Computed values

| crystal | case | method | remark | segregation-induced change in GB specific resistance [fΩ m²] | specific resistance [fΩ m²] | mean electron reflection probability [%] | G/A (Landauer) [×10¹⁵ S/m²] |
|---|---|---|---|---|---|---|---|
| Mg at the Σ3 (111)[1-10] symmetric tilt grain boundary in bcc W | substituting for W, 5.75 solute atoms per nm² | PBEsol + Landauer transport | the same calculation in r2SCAN missed its lab check on pure metals' clean boundaries; may not be converged | 0.99 | 2.40 | 69.1 | 0.2874 |
| Ru at the Σ7 (111) twist grain boundary in fcc Cu | substituting for Cu, 0.86 solute atoms per nm² | LAK + Landauer transport | the same calculation in r2SCAN missed its lab check on pure metals' clean boundaries; the solute hardly binds there; the solute's site lies off the boundary plane; the solute changed the boundary's structure; may not be converged | 0.135 | 0.239 | 21.1 | 0.8807 |